First-principles data

At the r2SCAN level, MnTiO4 [Pmn2_1, no. 31] shows a net magnetization of 0.00 Bohr magnetons per atom.
At the PBE level, Li2MnO2 [P-3m1] shows a heat of formation of -1.59 eV per atom.
According to r2SCAN+rVV10, GaSiBr3 [P2_1/m, no. 11] has a ρ_calc of 3.71 g/cm3, an E_hull (compound itself excluded from the hull) of 53 meV atom⁻¹ and a cohesive energy of the solid of 3.13 eV per atom.
At the r2SCAN+rVV10 level, Ba3Ge2O4Te3 [R3m, no. 160] shows a net magnetization of 0.00 Bohr magnetons per atom.
At the r2SCAN+rVV10 level, Ba5P4 [Cmce, no. 64] shows a net magnetization of 0.00 Bohr magnetons per atom.
According to r2SCAN+U, SrYCoMnO6 [P-1] has a cell volume per atom of 11.1 Å^3/atom.
According to HSE06, MnThF6 [Cmmm] has a computed VBM–CBM gap of 7.23 eV.
According to HSE06, Sb2OS2 (antimony oxysulfide) [Pccn, no. 56] has a computed VBM–CBM gap of 2.28 eV.
According to r2SCAN, Tl3PS4 [P-1] has a heat of formation of -0.51 eV per atom.
According to HSEsol, BaCu2ZrSe4 [Pma2, no. 28] has a heat of formation of -1.24 eV per atom.
At the r2SCAN level, NaBeP [P4/nmm, no. 129] shows an optical dielectric constant calculated with r2SCAN of 6.66.
At the r2SCAN level, Eu2MgF6 [P-3, no. 147] (remark: the magnetic order is undecided) shows a net magnetization of 1.56 Bohr magnetons per atom.
According to r2SCAN+rVV10, Cs4Fe2O5 [C2] has a net magnetization of 0.00 Bohr magnetons per atom.
According to PBE, NiBe2 [Fddd, no. 70] has a net magnetization of 0.00 Bohr magnetons per atom.
According to r2SCAN+U+rVV10, layered Li2MnO3 [C2/m, no. 12] has a net magnetization of 0.00 Bohr magnetons per atom.
At the r2SCAN level, SrHf3O7 [Cm] shows a heat of formation of -3.62 eV per atom.